Calculated properties

crystal; symmetry; system; method; remark; result
Al4Ga2PdY; P4/mmm; -; HSE06; -; density of states within about 0.4 eV of the Fermi level 0.167 states/eV per atom
CdSe3Zn2; I-4m2; neutral zinc-on-cadmium antisite (ZnCd), periodic cell with 30 atoms; HSE06; -; "mean outward shift of the defect site's first shell of neighbours -0.143 Å; largest shift of a host atom 0.143 Å"
Sc2HfCu; P4/mmm; (110) surface, 8.9 Å film; PET-OMAD-S (machine-learned potential); -; surface energy 1.27 J/m2
In2LaNi9(100) surface; P4/mbm; 4.1 Å thick; PBEsol; -; work function 4.73 eV
BaKO6Ta2; I4/mmm; substitutional carbon on the oxygen site (CO), substitution level 1/18; PBEsol; -; density of states within about 0.4 eV of the Fermi level 0.123 states/eV per atom
Ag2MgSe4Te; Imma; neutral magnesium vacancy defect (VMg), 32-atom supercell, referenced to the pure elements; MS-PBEl; doubtful: it includes the strain energy of another functional's geometry; formation energy 2.90 eV
BiIn2SbTe6; Cm; neutral copper interstitial (Cu_i), 30-atom supercell, referenced to the pure elements; HSE06+D3(BJ); doubtful: it includes the strain energy of another functional's geometry; formation energy 0.36 eV
C5Si2Ta2Ti; P3m1; -; PBEsol; -; density of states within about 0.4 eV of the Fermi level 0.342 states/eV per atom
GeO8Sn2Zn2; C2/m; -; PBEsol; -; lowest optical phonon at the zone centre (negative if imaginary) 85.83 cm⁻¹
Ga10La2Pd; I4/mmm; -; WC; -; density of states within about 0.4 eV of the Fermi level 0.298 states/eV per atom
Ga2Rh3V; P4/mmm; substitutional zinc on the gallium site (Zn_Ga), substitution level 1/8; r2SCAN; -; density of states within about 0.4 eV of the Fermi level 0.559 states/eV per atom
ClCsF2; C2/m; -; HSE06; -; "calculated widest gap near the Fermi level 5.668 eV; calculated gap between filled and empty levels 5.668 eV"
GeHgSe; Pmn21; -; PBEsol; -; formation energy -0.10 eV/atom
CsSrSb; P4/nmm; -; AK13; -; hole mass (harmonic mean over directions) 1.900 m_e
AlGaN2; P3m1; (11-20) surface, 6.3 Å film; LDA; -; ionization potential 6.13 eV
Sr2MnNi3Ge4; C222; Ag substituting for Ni (5-fold site), 1 in 9; optPBE-vdW; doubtful: it includes the strain energy of another functional's geometry; substitution energy 0.69 eV